DFT results

r2SCAN+rVV10 run on Ru(0001)-(2×2) with 0.25 ML of O in hcp sites, surface Ru atom (bonded to O and 9 Ru, and to C of the adsorbate; 1.1 Å below the adsorbate-free surface's top heavy atom; one of 2 alike) beside reacted RuCpEt(CO)2 (split into C7H5O2Ru (on Ru) and C2H5 (on Ru)), θ = 0.99 nm⁻² (remark: other products may be lower) finished: bond length d(Ru-O) = 2.04 Å, Ru-Ru bond length (min) = 2.54 Å, maximum Ru–Ru bond length = 2.88 Å, ruthenium–carbon bond distance to the adsorbate = 2.16 Å